First-principles data

Task: estimate the revPBE+D3 result for inverse spinel Fe2MgO4 (Imma, orthorhombic) (remark: D3 may have made this false; the same as without the splitting, since it is a metal in revPBE+D3).
Answer: NAC-corrected ω_max at Γ 629 cm-1

Task: estimate the optB88-vdW result for V2AlC MAX phase (P63/mmc) (remark: the same as without the splitting, since it is a metal in optB88-vdW).
Answer: NAC-corrected ω_max at Γ 689 cm-1

Q: What does r2SCAN give for monoclinic V3LiO8 (P2_1/m, monoclinic)?
A: The NAC-corrected ω_max at Γ is 1065 cm-1.

Task: estimate the rVV10 result for honeycomb IrLi2O3 (remark: the same as without the splitting, since it is a metal in rVV10).
Answer: NAC-corrected ω_max at Γ 575 cm-1

Task: estimate the HSE06+D3 result for monoclinic ZrS3 (P2_1/m, monoclinic).
Answer: NAC-corrected ω_max at Γ 557 cm-1

Q: What does r2SCAN give for monoclinic MnBiO3 (C2/c, monoclinic) (remark: the same as without the splitting, since it is a metal in r²SCAN)?
A: The NAC-corrected ω_max at Γ is 549 cm-1.

Q: What does HSE06+D3 give for hcp Zn (remark: the same as without the splitting, since it has no polar mode)?
A: The NAC-corrected ω_max at Γ is 161 cm-1.

Task: estimate the r²SCAN+D3 result for cubic Co3O4 (remark: D3 may have made this false; with HSE06's ε∞).
Answer: NAC-corrected ω_max at Γ 717 cm-1

Task: estimate the B3LYP result for rock-salt CaS.
Answer: NAC-corrected ω_max at Γ 342 cm-1 and Γ-point LO phonon wavenumber 342 cm-1
Experiment gives it a zone-centre LO phonon of 342 cm⁻¹.

Task: estimate the r²SCAN+U, with HSE06's ε∞ result for mcconnellite (CrCuO2).
Answer: NAC-corrected ω_max at Γ 776 cm-1

Q: What does RPBE give for monoclinic WMnO4 (P2/c, monoclinic)?
A: The NAC-corrected ω_max at Γ is 806 cm-1.

Task: estimate the LDA result for Nb2CAs MAX phase (P6_3/mmc, hexagonal) (remark: the same as without the splitting, since it is a metal in LDA).
Answer: NAC-corrected ω_max at Γ 637 cm-1